Calculated properties

compound & space group & functional & static relative permittivity & experiment \\
\hline
PdB$_{2}$O$_{4}$ & I$\bar{4}$2d, No. 122 & r2SCAN & 6.4 & - \\
Zn$_{4}$O$_{3}$S & I$\bar{4}$2m, No. 121 & r2SCAN & 9.8 & - \\
GaScNiO$_{4}$ & Imma, No. 74 & r2SCAN+U and HSE06 & 11.4 & - \\
β-Si$_{3}$N$_{4}$ & - & r2SCAN & 7.7 & static permittivity = 7.9 (β, ceramic, 298 K) \\
IrCa$_{3}$O$_{6}$ & P2$_{1}$/c, No. 14 & r2SCAN and PBEsol+U & 20.3 & - \\
SnBa$_{2}$Se$_{3}$F$_{2}$ & Pnma, No. 62 & r2SCAN and r2SCAN+rVV10 & 10.1 & - \\
BaMg3GeN4 & Cm & r2SCAN & 15.9 & - \\
BaMnO$_{4}$B & Pnma, No. 62 & r2SCAN+U and HSE06 & 12.9 & - \\
Th$_{2}$S$_{5}$ & Pbcn, No. 60 & r2SCAN & 27.0 & - \\
Ba4As2O & I4mm & r2SCAN and r2SCAN+rVV10 & 35.4 & - \\
RhTbSr$_{3}$O$_{6}$ & R$\bar{3}$c, No. 167 & r2SCAN & 13.5 & - \\
BiBa$_{2}$O$_{4}$ & C2, No. 5 & r2SCAN & 26.7 & - \\
CrAuF$_{6}$ & R$\bar{3}$, No. 148 & r2SCAN+U and HSE06 & 7.2 & - \\
CdAs$_{2}$O$_{6}$ & P$\bar{3}$1m, No. 162 & r2SCAN & 10.5 & - \\
InScY$_{2}$S$_{6}$ & R3, No. 146 & r2SCAN & 18.4 & - \\
Hf$_{2}$N$_{2}$S & P$\bar{3}$m1, No. 164 & r2SCAN & 22.7 & - \\
TaCrBa$_{2}$O$_{6}$ & Fm$\bar{3}$m, No. 225 & r2SCAN+U and HSE06 & 22.1 & - \\
Mg2(BO3)F & Pnma & r2SCAN & 7.2 & - \\
Ag$_{2}$GeO$_{3}$ & P2$_{1}$2$_{1}$2$_{1}$, No. 19 & r2SCAN & 9.6 & - \\
ordered Mg$_{0.5}$Zn$_{0.5}$O & Pna2$_{1}$, No. 33 & r2SCAN & 7.0 & - \\
MoScCa$_{2}$O$_{6}$ & P2$_{1}$/c, No. 14 & r2SCAN+U and HSE06 & 30.1 & - \\
La$_{4}$SrSi$_{3}$O$_{13}$ & P6$_{3}$, No. 173 & r2SCAN & 15.4 & - \\
Na4Ga3Si3O12Cl & P-43n & r2SCAN & 5.2 & - \\
Mo$_{2}$Cs$_{3}$Br$_{9}$ & P6$_{3}$/mmc, No. 194 & r2SCAN+U+rVV10 and HSE06 & 5.7 & - \\